Calculated properties

zircon-type hafnium silicate, Si(Hf), q = -1, S = 1/2, approximately C1 symmetry by HSE06 -> N↑ − N↓ summed over all Hf atoms 0.01 electrons, N↑ − N↓ summed over all O atoms 0.35 electrons, N↑ − N↓ summed over all Si atoms 0.64 electrons
amorphous InGaZnO4 of low density (4.75 g/cm³), O atom (bonded to 1 In, 2 Ga and 1 Zn at 1.88 to 2.23 Å), defect-free, quenched sample 4 by HSE06 on r²SCAN geometries (remark: such values missed their lab check; a learned potential made the glass) -> NQCC C_Q for ¹⁷O 4.10 MHz
Al(CH3)3F(ads) → Al(CH3)3(ads) + F(ads) on IrAl(110) with mixed Al/Ir termination by harmonic transition-state theory on RPBE//rev-vdW-DF2 (remark: a bond is so stretched that an adsorbate may be little more than its pieces) -> log10 kb (s⁻¹ per site, unit coverages) at 300 °C 1.3
interstitial Ta in amorphous Ta4N, geometry-optimized from the largest cavities, site average by RPBE on r²SCAN geometries (remark: not checked against measurements; a learned potential made the glass) -> heat of solution relative to bulk Ta 0.24 eV
gas-phase Br⁺ formation via e⁻ + CuBr → Cu + Br⁺ + 2e⁻ by r²SCAN-D4//ωB97X-D3(BJ) (remark: not checked against measurements; includes a large, rough spin-orbit shift) -> Eth (thermochemical, 0 K) 15.15 eV
gaseous Co(SiH3), name: (silyl)cobalt by PBE0-D3(BJ)//ωB97X-D3(BJ) (remark: not checked against measurements; the double hybrid and the other functionals disagree) -> VEA 0.77 eV
hexagonal gallium nitride, Fe(i), most stable geometry for each charge state by HSE06 (remark: not checked against measurements) -> ΔE^f (q = +1, EF = Ev, hydrostatic, ΔV/V0 = -1.5%) 216 meV, ΔE^f (q = +1, EF = Ev, hydrostatic, ΔV/V0 = +1.5%) -208 meV, strain-induced shift in formation energy under -2% in-plane biaxial strain on (001), q = +1, EF = E_VBM 576 meV, strain-induced shift in formation energy under +2% in-plane biaxial strain on (001), q = +1, EF = E_VBM -403 meV, formation energy at -1% strain under [100] uniaxial stress relative to the unstrained crystal, charge state +1, energetically most favourable orientation, Fermi level at the valence band maximum 130 meV, formation energy at +1% strain under [100] uniaxial stress relative to the unstrained crystal, charge state +1, energetically most favourable orientation, Fermi level at the valence band maximum -60 meV
gas-phase reaction BMe2Et → BHMe2 + C2H4 by transition-state theory on ωB97M-V (remark: not checked against measurements) -> log10 of the first-order rate coefficient at the high-pressure limit, in s⁻¹, at 200 °C -4.6, log10 of the first-order rate coefficient at the high-pressure limit, in s⁻¹, at 300 °C -1.7, log10 of the first-order rate coefficient at the high-pressure limit, in s⁻¹, at 400 °C 0.4
RuTi (space group Pm-3m), Cu diffusion via vacancies, on the Ru sublattice, in a pair with one Ru vacancy by r²SCAN -> Q_Bader(Cu), lowest-energy state -0.79 e, Cu magnetic moment in the lowest-energy configuration 0.0 Bohr magnetons, relaxation volume in the lowest-energy state -3.9 Å³, d_min(Cu-Ti) in the lowest-energy configuration 2.64 Å, d_min(Cu-Ru) in the lowest-energy configuration 3.03 Å
silicon-I, Fe(i)–H(i) complex, charge 0, spin 3/2, about Cs symmetry, nucleus: H with 1 Si at 1.58 Å, part of the defect, 3.47 Å from the atom with the most spin by DD-PBE0 on HSE06 geometries -> isotropic ¹H HFCC a_iso 9.40 MHz, ¹H dipolar hyperfine coupling T (A∥ = a_iso + 2T) 1.50 MHz, Voronoi atomic spin population ρ 0.022 electrons
amorphous oxide of In and Ga in the atomic ratio 3:1, O atom (bonded to 3 In; 2.73 Å from the defect) at an O vacancy holding two H (charge 0; as two H on metals; the missing O was bonded to 3 In; nearest metals In at 1.9 Å, In at 2.1 Å, In at 2.1 Å, In at 3.7 Å and In at 3.7 Å) by LAK on r²SCAN geometries (remark: such values missed their lab check; a learned potential made the glass) -> NQCC C_Q for ¹⁷O -2.68 MHz
TS3 structure on the Ga–As cleavage pathway of Ga(OH)2(H2O)-AsH2 (a molecular model of GaAs) reacting with H3PO4 in water, 6 further explicit waters, etchant at 1 mol/L, a path on which the metal first binds the new group; at this point: Ga-As breaks by B3LYP-D4/C-PCM (remark: the vibrations don't confirm a saddle) -> length of the Ga–As bond to the leaving group 3.227 Å, absolute value of the imaginary frequency 27 cm^-1
iridium (Ir) (space group Fm-3m), Li diffusion via vacancies, on the Ir sublattice, in a pair with one Ir vacancy by RPBE on r²SCAN geometries (remark: the same calculation in r2SCAN missed its lab check on differences between solutes) -> Ea for diffusion, equilibrium cv 3.80 eV, activation energy of diffusion at a fixed vacancy concentration 2.31 eV
α-quartz silica, C(Si), M_tot = 1 μ_B at q = -1, M_tot = 0 μ_B at q = -2 by DD-r²SCAN (remark: it has rearranged away from the named sites; one charge is never the lowest (negative U); the same atoms are lower as another defect; such values missed their lab check) -> E(q = -1, Req of q = -2) − E(q = -1, Req of q = -1) 2.21 eV, Huang–Rhys factor in charge state -1, starting from the geometry of charge state -2 56, ħω_eff, charge state q = -1, along the -1/-2 configuration coordinate 35 meV, E(q = -2, Req of q = -1) − E(q = -2, Req of q = -2) 2.16 eV, Huang–Rhys factor in charge state -2, starting from the geometry of charge state -1 47, ħω_eff, charge state q = -2, along the -1/-2 configuration coordinate 41 meV
antipolar orthorhombic (Pbca) ZrO2 with Ba on 3.12% of the cation sites and compensating vacancies on 1.56% of the O sites, clamped to the polar phase's (111) plane at -3% biaxial strain, in its own lowest orientation, one quasi-random Zr31BaO63 cell by r²SCAN+rVV10 -> average Bader charge per Ba atom 1.53 e, average Bader charge per Zr atom 2.68 e, average Bader charge per O atom -1.34 e
monoclinic ZrO2 (space group P21/c), Sn migration by the interstitial mechanism, path: the lowest for long-range travel along one line, charge 0 by PBEsol (remark: a rival form or path lies close; not checked against measurements) -> lowest principal value of the elastic dipole difference, saddle point minus orientation-averaged ground state (positive = expansive) 2.6 eV, middle principal value of the elastic dipole difference between the transition state and the orientational average of the ground state, positive for expansion 11.6 eV, highest principal value of the activation elastic dipole tensor (saddle point minus orientation-averaged ground state, positive for expansion) 22.0 eV